According to HSE06 on r2SCAN geometries, substitutional Ta on the Si site at the Si-core 90° Shockley partial in SiC (carborundum) [F-43m, No. 216] (Burgers vector 1/6⟨112⟩, line along ⟨110⟩, glide plane (111), core structure: glide set, with the double-period reconstruction, one defect per 12.3 Å of line) (remark: the same calculation in r2SCAN missed its lab check in Si) has a defect–dislocation binding energy at E_F = E_V + 0.64 eV, positive for attraction of 0.88 eV and a defect–dislocation binding energy at E_F = E_V + 2.23 eV, positive for attraction of 1.10 eV. At the r²SCAN level, Mo on Si's site at the 90° Shockley partial in Si [Fd-3m] (Burgers vector 1/6⟨112⟩, line along ⟨110⟩, glide plane (111), core structure: glide set, with the double-period reconstruction, one defect per 15.4 Å of line) (remark: this method missed its lab check) shows a binding energy to the dislocation (positive = attractive) for a mid-gap Fermi level, charge state -1 at the core and 0 in the bulk of 0.77 eV, a binding energy to the dislocation in charge state 0 (positive = attractive) of 0.69 eV and a binding energy to the dislocation in charge state -1 (positive = attractive) of 1.20 eV. According to r²SCAN, H_i at the Ga core of the perfect 60° dislocation in GaAs (gallium(III) arsenide) [F-43m, No. 216] (Burgers vector 1/2⟨110⟩, line along ⟨110⟩, glide plane (111), core structure: glide set, with a 5/7 ring and a single period, one defect per 16.0 Å of line) (remark: this method missed its lab check in Si; includes the potential of a charged line, which depends on the cell) has a binding energy to the dislocation (positive = attractive) for a mid-gap Fermi level, charge state -1 at the core and +1 in the bulk of 1.29 eV, a binding energy to the dislocation in charge state +1 (positive = attractive) of 0.63 eV and a binding energy to the dislocation in charge state -1 (positive = attractive) of 1.74 eV.